Q: What does RPBE//rev-vdW-DF2 give for CH3C(C)CH3 adsorbed on Al/Ni-terminated NiAl(110) (remark: the same calculation in rev-vdW-DF2 missed its lab check)?
A: The formation energy ΔEf with respect to gaseous CH₄ and H₂ is 4.75 eV.

Task: estimate the ωB97M-V//ωB97X-D3(BJ) result for the breakup of the free negative ion NiPr⁻ into (CH₃)₂CN and H⁻ fragments (parent molecule: isopropylnitrene) (remark: not checked against measurements).
Answer: fragmentation energy at 0 K 0.64 eV

Q: What does r2SCAN give for a Zn atom (neighbours O at 1.96, 2.10, 2.17 and 2.19 Å; H at 1.65 Å; nearest metal Ga at 2.84 Å; 1.65 Å from the defect) at interstitial H (charge -1; as H on metal; nearest metals Zn at 1.6 Å, In at 1.9 Å, Zn at 2.9 Å, In at 3.1 Å and Ga at 3.2 Å) in InGaZnO₄ quenched into the amorphous state at 270 K ps⁻¹ (remark: such values missed their lab check; a learned potential made the glass; usually not the lowest form at this charge)?
A: The nuclear quadrupole coupling constant C_Q of ⁶⁷Zn is -25.6 MHz and the asymmetry parameter η of the electric field gradient tensor is 0.89.

Task: estimate the HSE06-D3(BJ)//r²SCAN+rVV10 result for the reaction O-H* + O-HfBr3* → (O)2HfBr2* + HBr (later ligand exchange; following O-H* + HfBr4 → O-HfBr3* + HBr; the grafted Hf is bonded to two O and one OH of the surface) on monoclinic HfO₂(1̄11) with hydroxyl coverages of 2.3 OH/nm² (terminal) and 2.3 OH/nm² (bridging) (1.31 nm² cell) (remark: r2SCAN+rVV10 missed its lab check on barriers; a lower path may exist; other bonds change too; the saddle may be that of another motion).
Answer: forward activation energy 2.03 eV, reverse barrier from the adsorbed products 0.07 eV and ΔE‡_overall, largest rise from any state to a subsequent one, desorption step included 2.63 eV